| crystal | case | theory | remark | result |
|---|---|---|---|---|
| the reaction SiHI* → SiH* + I* on Si/Ti-terminated C54-TiSi2(131) (axes a < b < c) | - | harmonic transition-state theory on optB88-vdW//rev-vdW-DF2 | the same calculation in rev-vdW-DF2 missed its lab check on barriers | base-10 logarithm of the forward reaction rate constant in s⁻¹ at 200 °C 12.1; base-10 logarithm of the forward reaction rate constant in s⁻¹ at 300 °C 12.1; base-10 logarithm of the forward reaction rate constant in s⁻¹ at 400 °C 12.2; 300 °C reverse rate constant per site at unit coverages, log10(k/s⁻¹) 7.2 |
| CCHCCO* fragmentation step giving CCHC* + CO* on an Ru(10-15) slab | - | harmonic transition-state theory on optB88-vdW//rev-vdW-DF2 | the same calculation in rev-vdW-DF2 missed its lab check on barriers | base-10 logarithm of the forward reaction rate constant in s⁻¹ at 200 °C 9.9; base-10 logarithm of the forward reaction rate constant in s⁻¹ at 300 °C 10.6; base-10 logarithm of the forward reaction rate constant in s⁻¹ at 400 °C 11.1; 300 °C reverse rate constant per site at unit coverages, log10(k/s⁻¹) 4.1 |
| BNB(a) → BN(a) + B(a) on the Ir(111) facet | - | harmonic transition-state theory on r2SCAN+rVV10//rev-vdW-DF2 | the same calculation in rev-vdW-DF2 missed its lab check on barriers | base-10 logarithm of the forward reaction rate constant in s⁻¹ at 200 °C -4.2; base-10 logarithm of the forward reaction rate constant in s⁻¹ at 300 °C -1.2; base-10 logarithm of the forward reaction rate constant in s⁻¹ at 400 °C 1.0; 300 °C reverse rate constant per site at unit coverages, log10(k/s⁻¹) 5.9 |
| the reaction AlFI3* → AlI3* + F* on Al/Ir-terminated IrAl(110) | - | harmonic transition-state theory on RPBE//rev-vdW-DF2 | a bond is so stretched that an adsorbate may be little more than its pieces; the barrier may be far too high, as the path may not begin at the reactant's lowest pose; only an estimate, as no saddle converged | base-10 logarithm of the forward reaction rate constant in s⁻¹ at 200 °C -5.9; base-10 logarithm of the forward reaction rate constant in s⁻¹ at 300 °C -2.7; base-10 logarithm of the forward reaction rate constant in s⁻¹ at 400 °C -0.4 |
| reaction CoCp(CO)2* + H* → Co(CO)2* + CpH* on Al/Co-terminated CoAl(110) | - | harmonic transition-state theory on RPBE//rev-vdW-DF2 | the program warned about an electronic state; only an estimate, as no saddle converged | log10 of the forward reaction rate per site in s⁻¹ at unit coverages and 200 °C 0.6; log10 of the forward reaction rate per site in s⁻¹ at unit coverages and 300 °C 3.1; log10 of the forward reaction rate per site in s⁻¹ at unit coverages and 400 °C 4.9 |
| CH3CH2CH2_ads → CH3CHCH2_ads + H_ads on silicon-terminated NiSi2(111) | - | harmonic transition-state theory on RPBE//rev-vdW-DF2 | - | base-10 logarithm of the forward reaction rate constant in s⁻¹ at 200 °C -3.3; base-10 logarithm of the forward reaction rate constant in s⁻¹ at 300 °C -0.5; base-10 logarithm of the forward reaction rate constant in s⁻¹ at 400 °C 1.5; 300 °C reverse rate constant per site at unit coverages, log10(k/s⁻¹) 5.8 |
| WOCl_ads → WO_ads + Cl_ads on silicon-terminated tetragonal WSi2(112) | - | harmonic transition-state theory on r2SCAN+rVV10//rev-vdW-DF2 | the same calculation in rev-vdW-DF2 missed its lab check on barriers | base-10 logarithm of the forward reaction rate constant in s⁻¹ at 200 °C 6.0; base-10 logarithm of the forward reaction rate constant in s⁻¹ at 300 °C 7.1; base-10 logarithm of the forward reaction rate constant in s⁻¹ at 400 °C 7.9; 300 °C reverse rate constant per site at unit coverages, log10(k/s⁻¹) 8.3 |
| reaction Pt(acac)* → Pt* + acac* on Pt(111) | acac: acetylacetonate | harmonic transition-state theory on r2SCAN+rVV10//rev-vdW-DF2 | the same calculation in rev-vdW-DF2 missed its lab check on barriers | base-10 logarithm of the forward reaction rate constant in s⁻¹ at 200 °C 5.9; base-10 logarithm of the forward reaction rate constant in s⁻¹ at 300 °C 7.1; base-10 logarithm of the forward reaction rate constant in s⁻¹ at 400 °C 7.9; 300 °C reverse rate constant per site at unit coverages, log10(k/s⁻¹) 11.2 |